According to mBJ, rhombohedral MoAsF$_6$ [R-3] has a total magnetic moment per atom of 0.38 μ_B/atom. At the GW (G₀W₀@r²SCAN) level, monoclinic Sc$_2$Ga$_2$SnO$_8$ [C2/m] shows a calculated minimum vertical band gap of 5.350 eV. According to TPSS, Cd5ZnS3Se3 [P3m1] (-2.25% biaxial strain in the (10-10) plane, other dimensions held) has a directional harmonic mean hole mass ⟨1/m$_h$*⟩⁻¹ of 0.304 m₀. At the HSE06+D3(BJ) level, C6H9N3O2 [P21] shows a calculated minimum vertical band gap of 5.615 eV and a directional harmonic mean hole mass ⟨1/m$_h$*⟩⁻¹ of 3.086 m₀. At the DFT-r2SCAN level, NbVPd10 [C2/m] shows an average distance from the Nb site to its 12 nearest neighbors of 2.749 Å. According to RPA@r²SCAN, tetragonal W$_2$NbAl$_5$ [I4/mmm] has a formation energy from the elements of -0.14 eV per atom. According to DFT-PBEsol, ordered K0.5Rb2.5AgBr2 [C2/m] (-2.25% [100] uniaxial strain, lateral dimensions fixed) has an electron band mass of 0.67 m₀. At the DFT-r2SCAN level, Tl3ClBr2 [P-3m1] shows a Hill shear modulus of 6.54 GPa, a VRH-averaged elastic modulus E of 17.72 GPa, an elastic stiffness c11 of 29.32 GPa, an elastic stiffness c12 of 13.30 GPa and an elastic stiffness c13 of 18.45 GPa.